First-principles data

| Compound | Symmetry | Method | Result |
|---|---|---|---|
| LiSi2As3 | Cc, #9 | r²SCAN | electron effective mass along [101] 0.15 mₑ; me*[010] 0.63 mₑ; electron effective mass along [10−1] 0.98 mₑ |
| Ba5BiI5 | C2/m, #12 | r²SCAN+rVV10 | iodine 5p occupation number per atom 5.7; I 5p-band center vs. EF (occupied states) -5.29 eV |